First-principles data

compound, case, functional, remark, result
gaseous IrH, name: iridium monohydride, r²SCAN-D4//ωB97X-D3(BJ), not checked against measurements, vertical IE 8.83 eV; AIE 8.83 eV
gas-phase DEA reaction GeH3Cl + e⁻ → GeH2Cl + H⁻, -, ωB97M-V//ωB97X-D3(BJ), not checked against measurements, thermochemical threshold Eth(0 K) 2.72 eV
one Pd atom adsorbed on two epitaxial Pd monolayers constrained to the in-plane lattice of their Ru(0001) substrate, -, transition-state theory on PBEsol with r²SCAN+rVV10's prefactor, not checked against measurements; the added element's arrangement is assumed, single-path hopping rate in the most favourable direction at 25 °C 2e+10 s⁻¹; single-path hopping rate in the most favourable direction at 100 °C 5e+10 s⁻¹
otherwise H-covered GaN(0001)-2×2 with N adatoms, "reaction C2H5* → C2H5(g) (desorption of a radical) at a surface N adatom, a neighbouring Ga bears H, 1.05 nm² cell", rev-vdW-DF2//r²SCAN+rVV10, not checked against measurements, energy cost of desorption 3.94 eV
"one O2 molecule on free-standing monolayer 1H-WSe2 with two Se vacancies, one in each face and as close as they can be", physisorbed configuration, RPBE-D3(0) on r²SCAN+rVV10 geometries, the molecule can also react with the sheet, total spin moment Ms 2 Bohr magnetons
"In-Ga-Zn oxide (amorphous, 2:1:1 metal atomic ratio)", "Ga atom (neighbours O at 1.87, 1.93, 2.02, 2.03, 2.05 and 2.24 Å; nearest metal In at 2.83 Å), quenched structure 1, no defects", HSE06 ΔSCF on r²SCAN geometries, not checked against measurements; a learned potential made the glass, ΔBE(Ga 2p) relative to the Ga mean in the defect-free film -0.14 eV
"In-Ga-Zn oxide (amorphous, 1:1:2 metal atomic ratio)", "O atom (neighbours Zn at 1.88 Å (which has 3 O), Zn at 1.90 Å (4 O), In at 2.07 Å (5 O); H at 2.27 Å; 2.27 Å from the defect) at an O vacancy holding two H (charge +1; as two H on metals; the missing O was bonded to 1 In and 3 Zn; nearest metals Zn at 1.8 Å, Zn at 2.1 Å, In at 2.1 Å, Zn at 2.6 Å and Zn at 3.5 Å)", DFT-r2SCAN, a learned potential made the glass; this form is never the stable one in HSE06, Fermi contact coupling A_iso of ¹⁷O -16.0 MHz; principal value of A(¹⁷O) with the smallest magnitude -0.1 MHz; intermediate-magnitude principal value of the ¹⁷O hyperfine tensor -0.3 MHz; largest-magnitude principal value of the ¹⁷O hyperfine tensor -47.7 MHz
gaseous trimethoxy(propyl)silane (Si(nPr)(OMe)3), "C atom (bonded to 3 H and C), free gas-phase molecule", r²SCAN+rVV10, -, bond length d(C-H) 1.09 angstrom; bond distance R(C–C) 1.52 angstrom